{"compound": "cubic Mg2ScY", "space_group": "Fm-3m", "method": "r2SCAN meta-GGA", "mean interband ε2 from 800 to 2500 nm": 21}
{"compound": "tetragonal Sc3Si2", "space_group": "P4/mbm", "method": "r2SCAN meta-GGA", "mean interband ε2 from 800 to 2500 nm": 24}
{"compound": "hexagonal Al6Au3Y2", "space_group": "P-62m", "method": "r2SCAN meta-GGA", "mean interband ε2 from 800 to 2500 nm": 37}
{"compound": "orthorhombic GaIr3La3", "space_group": "Cmcm", "method": "r2SCAN meta-GGA", "mean interband ε2 from 800 to 2500 nm": 44}
{"compound": "hexagonal Al3PdSc3Si2", "space_group": "P-62m", "method": "r2SCAN meta-GGA", "mean interband ε2 from 800 to 2500 nm": 22}
{"compound": "La4Pd2Sn5", "space_group": "C2/m", "method": "r2SCAN meta-GGA", "mean interband ε2 from 800 to 2500 nm": 26}
{"compound": "orthorhombic GeNi5Sc6", "space_group": "Cmmm", "method": "r2SCAN meta-GGA", "mean interband ε2 from 800 to 2500 nm": 22}
{"compound": "tetragonal CuIr2Rh", "space_group": "P4mm", "method": "r2SCAN meta-GGA", "mean interband ε2 from 800 to 2500 nm": 94}
{"compound": "monoclinic Hf4Sc4Zr", "space_group": "C2/m", "method": "r2SCAN meta-GGA", "mean interband ε2 from 800 to 2500 nm": 39}
{"compound": "hexagonal In3RuSc3Si2", "space_group": "P-62m", "method": "r2SCAN meta-GGA", "mean interband ε2 from 800 to 2500 nm": 21}
{"compound": "NiIn2", "space_group": "Fddd", "method": "r2SCAN meta-GGA", "mean interband ε2 from 800 to 2500 nm": 47}
{"compound": "InZr5S8", "space_group": "C2/m", "method": "r2SCAN meta-GGA", "mean interband ε2 from 800 to 2500 nm": 20}
{"compound": "YFe2Al", "space_group": "Pmma", "method": "r2SCAN meta-GGA", "mean interband ε2 from 800 to 2500 nm": 38}
{"compound": "tetragonal Pt4Rh4Sb", "space_group": "I4/mmm", "method": "r2SCAN meta-GGA", "mean interband ε2 from 800 to 2500 nm": 59}
{"compound": "orthorhombic Ag5Au6Bi", "space_group": "Immm", "method": "r2SCAN meta-GGA", "mean interband ε2 from 800 to 2500 nm": 60}
{"compound": "tetragonal B2InRh5Y2", "space_group": "P4/mbm", "method": "r2SCAN meta-GGA", "mean interband ε2 from 800 to 2500 nm": 33}
{"compound": "tetragonal Au6CuNi", "space_group": "I4/mmm", "method": "r2SCAN meta-GGA", "mean interband ε2 from 800 to 2500 nm": 28}
{"compound": "Hf2MoIr", "space_group": "P4/mmm", "method": "r2SCAN meta-GGA", "mean interband ε2 from 800 to 2500 nm": 36}
{"compound": "tetragonal B2Rh5SnZn2", "space_group": "P4/mbm", "method": "r2SCAN meta-GGA", "mean interband ε2 from 800 to 2500 nm": 36}
{"compound": "orthorhombic Ca2Ge4Ir3", "space_group": "Cmce", "method": "r2SCAN meta-GGA", "mean interband ε2 from 800 to 2500 nm": 37}
{"compound": "SrCu2BS4", "space_group": "I-42m", "method": "r2SCAN meta-GGA", "mean interband ε2 from 800 to 2500 nm": 6.8}
{"compound": "Pt5AgP2", "space_group": "Immm", "method": "r2SCAN meta-GGA", "mean interband ε2 from 800 to 2500 nm": 34}
{"compound": "Zr5Ga2Bi2", "space_group": "Cmce", "method": "r2SCAN meta-GGA", "mean interband ε2 from 800 to 2500 nm": 27}
{"compound": "hexagonal As2PdTi2", "space_group": "P63/mmc", "method": "r2SCAN meta-GGA", "mean interband ε2 from 800 to 2500 nm": 38}